## NiPrO3 (Pnma, No. 62)
r2SCAN+U results
E_form: -2.42 eV atom⁻¹

## Li2Ca2SbAs (Pmc21)
r2SCAN+rVV10 results
E_form: -1.16 eV atom⁻¹

## TiLaBaN3 (C2/c, No. 15)
DFT (r2SCAN) results
E_form: -1.57 eV atom⁻¹

## InCe6O12 (P-3m1, No. 164)
DFT (r2SCAN) results
E_form: -3.44 eV atom⁻¹